Calculated properties

PdAu₂ (space group I4/mmm), neutral Au vacancy (V(Au)), 27-atom cell by DFT-PBE -> near-Fermi-level density of states (DOS, window half-width ≈ 0.4 eV) 0.479 states/eV per atom
Ga₃P₂Sb (space group P3m1), neutral P vacancy (V(P)) (site 2 of 2), 24-atom cell by DFT-PBE -> near-Fermi-level density of states (DOS, window half-width ≈ 0.4 eV) 0.139 states/eV per atom